Calculated properties

With r2SCAN, we obtain for Pb4Hf3TiO12 (Pm) a ΔEf of -2.70 eV atom⁻¹.
Calculations on V2P3O10 (P21/m) with r²SCAN+rVV10, with faces that a learned potential relaxed and DFT didn't yield a formation energy of a 5 nm nanoparticle from MLIP-relaxed slabs (no DFT relaxation) of -2.386 eV atom⁻¹.
Calculations on the (1 1 0) surface of RuB4 (Pmmn) with r²SCAN+rVV10 yield a γ_surf of 2.22 J m⁻².
With r²SCAN+rVV10, we obtain for the (0001) surface of CuTa2S4 (P3m1) a γ_surf of 0.20 J m⁻².
With r²SCAN+rVV10, we obtain for defect chalcopyrite HgGa2S4 a shear modulus G of 23 GPa and a Young's modulus of elasticity of 60 GPa.
With r2SCAN, we obtain for YU2O7 (I4) a ΔEf of -3.45 eV atom⁻¹.
With r²SCAN+rVV10, we obtain for the (011) surface of SbS (P21/c) a γ_surf of 0.19 J m⁻².
Calculations on In3Se2S2 (C2/m) with r²SCAN+rVV10 yield an elongation of the crystal's equilibrium form of 1.23, a flatness of the minimum-surface-energy crystal shape of 1.257, an area fraction of the dominant facet family in the Wulff shape of 16 %, an area-averaged γ of the equilibrium crystal shape (ECS) of 0.41 J m⁻², a formation energy ΔEf for a 5 nm crystallite of -0.607 eV atom⁻¹ and an ECS sphericity of 0.93.
As measured, GeSe (orthorhombic, Pnma) has a band gap of 1.16 eV. With G0W0@r²SCAN, we obtain for GeSe (Cmcm) a quasi-particle gap from single-shot GW of 0.75 eV.
Calculations on Mn4FeGe (P-6m2) with r2SCAN yield a bulk modulus K of 99 GPa.
Calculations on Mg2GaPN4 (Pmn21) with r2SCAN yield a mass density of 3.89 g/cc, an energy relative to the most stable decomposition products of 34 meV/atom and a crystal binding energy relative to isolated atoms of 4.57 eV atom⁻¹.
Calculations on Y2Si (Pnma) with r2SCAN yield a largest local moment of 0.39 μ_B, a μ_0M_s of 0.28 T, a magnitude of the spin polarization at the Fermi level of 6 % and an energy by which FM order is favored over the best competing order of 35 meV per magnetic atom.
With the RPA on the rivals' mixture (on r²SCAN's orbitals), we obtain for AlB2-type TaB2 (P6/mmm) an E_RPA(compound) − E_RPA(competing phases) of 54 meV/atom.
Calculations on Mn3Co3Ga2 (R3m) with r2SCAN yield a ΔEf of -0.25 eV atom⁻¹.
With r2SCAN, we obtain for LiLaTl (P-6m2) a bulk modulus K of 40 GPa.
Calculations on the (131) surface of Mg2Rh3Al (Cmmm) with r2SCAN yield a γ_surf of 1.89 J m⁻².
With r²SCAN+U+rVV10, we obtain for the (001) surface of scheelite-type BaMoO4 (I41/a) a valence band maximum below the vacuum level of 7.12 eV.
Calculations on pyrochlore Y2Zr2O7 with r2SCAN yield a shear modulus G of 97 GPa and a Young's modulus of elasticity of 245 GPa.
Calculations on the (1 0 0) surface of pyrite-type GeN2 (Pa-3) with r2SCAN yield a valence band maximum below the vacuum level of 5.17 eV.
Calculations on MgCdSe2 (P-4m2) with HSE06 yield a theoretical minimum direct energy gap of 2.49 eV and a theoretical energy gap including spin-orbit interaction of 2.36 eV.
With r²SCAN+rVV10, we obtain for the (010) surface of LiGaSe2 (Pna21) a valence band maximum below the vacuum level of 6.30 eV.
With r2SCAN, we obtain for the (3 1 0) surface of antiperovskite Ti3TlN an electron work function of 3.79 eV.
Calculations on CaCo2B2 (I4/mmm) with r2SCAN yield a ΔEf of -0.35 eV atom⁻¹.
With r²SCAN+D4, we obtain for YBiOSe2 (P4/nmm) a ΔEf of -1.90 eV atom⁻¹.